Simulation summary

NiAl (nickel monoaluminide) [No. 12], (010)-plane biaxial strain: -1% by LDA (VWN) → DOS near EF (about ±0.2 eV) 0.506 states/eV per atom
ZrGe3O8 [No. 10] by PBEsol → average distance from the Ge site to its 6 nearest neighbors 1.916 Å
SnC (tin carbide) [No. 187] by rev-vdW-DF2 → cell volume per atom 18.9 A^3/atom
Hf2SnSiO8 [No. 119], (001)-plane biaxial strain: +2% by SevenNet-l3i5 (machine-learned potential) → elastic strain energy 9.792 meV per atom, mean in-plane normal stress in the tension-positive convention 6.200 GPa